Simulation summary

r2SCAN+rVV10 run on single V atom on Se-deficient freestanding monolayer 1T-HfSe2, one Se atom removed from the top surface, where it lands from below (remark: the spin state depends on the k-mesh) finished: site-projected moment of V (Hirshfeld scheme) = 1.11 Bohr magnetons, N↑ − N↓ = 1 Bohr magnetons